Formula, Symmetry, Case, Functional, Remark, W_sep(with C) − W_sep(pure) per C atom for rigid cleavage [eV], Critical cleavage stress σc for rigid separation [GPa], Relative change in cohesive strength (peak traction) vs. the pure crystal [%]
cubic N1 Ti1, "Fm-3m, cubic", "(100) cleavage with C replacing N atoms at the fracture plane, 2.79 C per nm² or 1 per 4 primitive cells of the plane, neutral cell, cut between atomic planes 2.12 Å apart, with Ti and N outermost on both sides", DFT-r2SCAN, not checked against measurements, 0.26, 32.6, 1.6